Within r²SCAN, Ag16 Cd7 Se24 Si8 Tc1 Te8 [Cm] is found to have a net magnetization of 0.0 Bohr magnetons per atom. Ba1 Ir2 P2 [I4/mmm] was studied in r2SCAN+rVV10, where its bulk modulus B equals 114 GPa.